Computed values

Crystal & Symmetry & Functional & Energy of mixing from ZnO and MnO in the F-43m structure [meV/atom] \\
\hline
MnZnO2 & P-4m2 & RPA@r²SCAN & 3.031 \\